Computed values

crystal, symmetry, case, functional, work function [eV], measured
Al5CoRh4(101) surface, No. 123, film 11.6 angstroms in thickness, DFT (r2SCAN), 3.9, -
Al2Y4O, -, "(100)-oriented slab, around 11 Å in thickness, indices relative to the ordered structure's axes, outermost Y exchanged for Sc", DFT (r2SCAN), 3.1, -
Zn4Cu2La(101) surface, No. 139, film 12.1 angstroms in thickness, DFT (r2SCAN), 4.5, -
Sc2BaS3(11-20) surface, No. 164, film 9.5 angstroms in thickness, vdW-DF3-opt2, 2.6, -
Zn3Ni4Ge(100) surface, No. 139, film 5.7 angstroms in thickness, hybrid DFT (HSE06), 4.6, -
InAu5Y4(110) surface, No. 123, film 5.0 angstroms in thickness, hybrid DFT (HSE06), 3.4, -
TiHf2Te6, No. 12, "nanosheet, layer number N = 1", optB88-vdW, 4.9, -
Bi5Sn2Sr4(100) surface, No. 10, film 16.0 angstroms in thickness, DFT (LDA), 4.2, -
columbium(001) surface, No. 66, film 7.2 angstroms in thickness, DFT-PBEsol, 4.7, "Nb (bcc, Im-3m): work function 4.02 eV (single crystal, (001) face)"
Y7Pd2S2, Imm2, "(010) surface, 7.4 Å film", DFT-PBEsol, 3.7, -
SnTa8(110) surface, No. 139, film 6.9 angstroms in thickness, r²SCAN+SOC, 4.9, -
titanium digermanide, -, "(0001)-oriented slab, approximately 11 Å thick, with Ta on the outermost Ti sites", DFT (r2SCAN), 4.3, -
Pd2AgCu3, -, "(101) film, about 8 Å thick ({310} on the underlying cubic axes), with Au for the outermost Cu", HISS, 4.6, -
TiCeGe(100) surface, No. 139, film 4.0 angstroms in thickness, DFT-PBEsol, 3.1, -
ThCr2Si2-type Rh2SrAs2(100) surface, -, film 8.1 angstroms in thickness, DFT (r2SCAN), 3.9, -
AlAg4Au5(110) surface, No. 123, film 8.3 angstroms in thickness, r²SCAN+rVV10, 4.7, -